With r2SCAN+rVV10, we obtain for the etch step (*O)3Si(SH) + HF(g) + H2O(g) → (*O)3SiF + H2O(g) + H2S(g) (HF replacing SH, with H2O as the proton's relay) on OH-terminated SiO2(101) (α-cristobalite, single silanols, 4.9 OH nm⁻²) (A_cell = 1.63 nm²) (remark: not checked against measurements) a co-adsorption energy of the two reactant molecules (negative if bound) of -1.41 eV.